- Pd9ZnIn2 (P4/mmm): r2SCAN meta-GGA Pd 4d contribution to N(E_F) in states per eV per Pd atom 0.87, Zn 3d contribution to N(E_F) in states per eV per Zn atom 0.018, In 5s contribution to N(E_F) in states per eV per In atom 0.20, In 5p contribution to N(E_F) in states per eV per In atom 0.16
- Ca3LaS4 (Cmmm): r2SCAN meta-GGA Ca 3d contribution to N(E_F) in states per eV per Ca atom 0.24, La 5d contribution to N(E_F) in states per eV per La atom 0.90, La 4f contribution to N(E_F) in states per eV per La atom 0.10, S 3p contribution to N(E_F) in states per eV per S atom 0.033
- LaAuGa2 (Cmcm): r2SCAN meta-GGA La 5d contribution to N(E_F) in states per eV per La atom 0.38, La 4f contribution to N(E_F) in states per eV per La atom 0.067, Au 5d contribution to N(E_F) in states per eV per Au atom 0.070, Ga 4s contribution to N(E_F) in states per eV per Ga atom 0.034, Ga 4p contribution to N(E_F) in states per eV per Ga atom 0.18
- Sc2PtAg (P4/mmm): r2SCAN meta-GGA Sc 3d contribution to N(E_F) in states per eV per Sc atom 0.75, Pt 5d contribution to N(E_F) in states per eV per Pt atom 0.22, Ag 4d contribution to N(E_F) in states per eV per Ag atom 0.077
- Pt4Ag7 (Cm): r2SCAN meta-GGA Pt 5d contribution to N(E_F) in states per eV per Pt atom 0.64, Ag 4d contribution to N(E_F) in states per eV per Ag atom 0.055
- VCo3Zn2 (Cmmm): r2SCAN meta-GGA V 3d contribution to N(E_F) in states per eV per V atom 0.42, Co 3d contribution to N(E_F) in states per eV per Co atom 0.39, Zn 3d contribution to N(E_F) in states per eV per Zn atom 0.017
- MgZnSi (Pnma): r2SCAN meta-GGA Zn 3d contribution to N(E_F) in states per eV per Zn atom 0.012, Si 3p contribution to N(E_F) in states per eV per Si atom 0.29
- BaIr4B4 (P4_2/n): r2SCAN meta-GGA Ba 5d contribution to N(E_F) in states per eV per Ba atom 0.34, Ir 5d contribution to N(E_F) in states per eV per Ir atom 0.69, B 2p contribution to N(E_F) in states per eV per B atom 0.19
- Ta5CrFe4 (P4/mmm): r2SCAN meta-GGA Ta 5d contribution to N(E_F) in states per eV per Ta atom 0.49, Cr 3d contribution to N(E_F) in states per eV per Cr atom 0.74, Fe 3d contribution to N(E_F) in states per eV per Fe atom 0.44
- Zr6Pt7Al16 (Fm-3m): r2SCAN meta-GGA Zr 4d contribution to N(E_F) in states per eV per Zr atom 0.71, Pt 5d contribution to N(E_F) in states per eV per Pt atom 0.12, Al 3p contribution to N(E_F) in states per eV per Al atom 0.20
- Y6CN2 (C2/m): r²SCAN+rVV10 Y 4d contribution to N(E_F) in states per eV per Y atom 0.63, C 2p contribution to N(E_F) in states per eV per C atom 0.12, N 2p contribution to N(E_F) in states per eV per N atom 0.049
- τ-manganese aluminum: r2SCAN meta-GGA Mn 3d contribution to N(E_F) in states per eV per Mn atom 0.45, Al 3p contribution to N(E_F) in states per eV per Al atom 0.21
- tetragonal zirconium(II) hydride: r2SCAN meta-GGA Zr 4d contribution to N(E_F) in states per eV per Zr atom 0.53, H 1s contribution to N(E_F) in states per eV per H atom 0.002
- Y3PdCu2 (Cmmm): r2SCAN meta-GGA Y 4d contribution to N(E_F) in states per eV per Y atom 0.79, Pd 4d contribution to N(E_F) in states per eV per Pd atom 0.19, Cu 3d contribution to N(E_F) in states per eV per Cu atom 0.11
- Y5HfP6 (C2/m): r2SCAN meta-GGA Y 4d contribution to N(E_F) in states per eV per Y atom 0.22, Hf 5d contribution to N(E_F) in states per eV per Hf atom 0.33, P 3p contribution to N(E_F) in states per eV per P atom 0.064
- Y3MgZn8 (R3m): r2SCAN meta-GGA Y 4d contribution to N(E_F) in states per eV per Y atom 0.88, Zn 3d contribution to N(E_F) in states per eV per Zn atom 0.009
- Sc3Pd12Cu (P4/mmm): r2SCAN meta-GGA Sc 3d contribution to N(E_F) in states per eV per Sc atom 0.50, Pd 4d contribution to N(E_F) in states per eV per Pd atom 0.72, Cu 3d contribution to N(E_F) in states per eV per Cu atom 0.40
- Sr2Rh3Zn (R-3m): r2SCAN meta-GGA Sr 4d contribution to N(E_F) in states per eV per Sr atom 0.15, Rh 4d contribution to N(E_F) in states per eV per Rh atom 0.84, Zn 3d contribution to N(E_F) in states per eV per Zn atom 0.017
- Sc2VAuN (P4/mmm): r2SCAN meta-GGA Sc 3d contribution to N(E_F) in states per eV per Sc atom 0.54, V 3d contribution to N(E_F) in states per eV per V atom 0.70, Au 5d contribution to N(E_F) in states per eV per Au atom 0.077, N 2p contribution to N(E_F) in states per eV per N atom 0.039
- HfZr3CN3 (Pm-3m): r2SCAN meta-GGA Hf 5d contribution to N(E_F) in states per eV per Hf atom 0.47, Zr 4d contribution to N(E_F) in states per eV per Zr atom 0.43, C 2p contribution to N(E_F) in states per eV per C atom 0.15, N 2p contribution to N(E_F) in states per eV per N atom 0.095
- HfZrCoAs (P21/m): r2SCAN meta-GGA Hf 5d contribution to N(E_F) in states per eV per Hf atom 0.48, Zr 4d contribution to N(E_F) in states per eV per Zr atom 0.80, Co 3d contribution to N(E_F) in states per eV per Co atom 0.64, As 4s contribution to N(E_F) in states per eV per As atom 0.010, As 4p contribution to N(E_F) in states per eV per As atom 0.13
- NbV2W (P4/mmm): r2SCAN meta-GGA Nb 4d contribution to N(E_F) in states per eV per Nb atom 0.85, V 3d contribution to N(E_F) in states per eV per V atom 1.21, W 5d contribution to N(E_F) in states per eV per W atom 0.70
- VNi5Rh6 (Immm): r2SCAN meta-GGA V 3d contribution to N(E_F) in states per eV per V atom 0.64, Ni 3d contribution to N(E_F) in states per eV per Ni atom 0.98, Rh 4d contribution to N(E_F) in states per eV per Rh atom 0.87
- LaYCuSi3 (Fmmm): r2SCAN meta-GGA La 5d contribution to N(E_F) in states per eV per La atom 0.52, La 4f contribution to N(E_F) in states per eV per La atom 0.051, Y 4d contribution to N(E_F) in states per eV per Y atom 0.66, Cu 3d contribution to N(E_F) in states per eV per Cu atom 0.068, Si 3p contribution to N(E_F) in states per eV per Si atom 0.096
- Ta2Ru5CuB2 (P4/mbm): r2SCAN meta-GGA Ta 5d contribution to N(E_F) in states per eV per Ta atom 0.53, Ru 4d contribution to N(E_F) in states per eV per Ru atom 0.79, Cu 3d contribution to N(E_F) in states per eV per Cu atom 0.65, B 2p contribution to N(E_F) in states per eV per B atom 0.093
- Ca6IrTe2 (P-62m): r²SCAN+rVV10 Ca 3d contribution to N(E_F) in states per eV per Ca atom 0.25, Ir 5d contribution to N(E_F) in states per eV per Ir atom 0.042, Te 5s contribution to N(E_F) in states per eV per Te atom 0.011, Te 5p contribution to N(E_F) in states per eV per Te atom 0.030
- CoNi (C2/m): r2SCAN meta-GGA Co 3d contribution to N(E_F) in states per eV per Co atom 0.87, Ni 3d contribution to N(E_F) in states per eV per Ni atom 0.64
- Hf2MnPt (P4/mmm): r2SCAN meta-GGA Hf 5d contribution to N(E_F) in states per eV per Hf atom 0.74, Mn 3d contribution to N(E_F) in states per eV per Mn atom 0.81, Pt 5d contribution to N(E_F) in states per eV per Pt atom 0.32
- V2Ni6Cu (P42/mnm): r2SCAN meta-GGA V 3d contribution to N(E_F) in states per eV per V atom 1.20, Ni 3d contribution to N(E_F) in states per eV per Ni atom 0.72, Cu 3d contribution to N(E_F) in states per eV per Cu atom 0.16
- Ti3Al5 (Cmmm): r2SCAN meta-GGA Ti 3d contribution to N(E_F) in states per eV per Ti atom 1.05, Al 3p contribution to N(E_F) in states per eV per Al atom 0.13
- LaY2Sn (Cmcm): r2SCAN meta-GGA La 5d contribution to N(E_F) in states per eV per La atom 0.71, La 4f contribution to N(E_F) in states per eV per La atom 0.071, Y 4d contribution to N(E_F) in states per eV per Y atom 0.94, Sn 5s contribution to N(E_F) in states per eV per Sn atom 0.015, Sn 5p contribution to N(E_F) in states per eV per Sn atom 0.22
- Sr3Co3N5 (P-1): r2SCAN meta-GGA Sr 4d contribution to N(E_F) in states per eV per Sr atom 0.056, Co 3d contribution to N(E_F) in states per eV per Co atom 0.66, N 2p contribution to N(E_F) in states per eV per N atom 0.18